First-principles data

| Formula | Functional | Remark | ΔG_ads (harmonic approximation, 200 °C, 10 Pa) [eV] | ΔG_ads (harmonic approximation, 300 °C, 10 Pa) [eV] | ΔG_ads (harmonic approximation, 400 °C, 10 Pa) [eV] |
|---|---|---|---|---|---|
| BCl₃* on Ru(0001) | r2SCAN+rVV10//rev-vdW-DF2 | the same calculation in rev-vdW-DF2 missed its lab check on binding energies | -0.82 | -0.58 | -0.34 |
| Al(CH₃)₂F* on Mo(321) | RPBE//rev-vdW-DF2 | the same calculation in rev-vdW-DF2 missed its lab check on binding energies | 0.12 | 0.41 | 0.70 |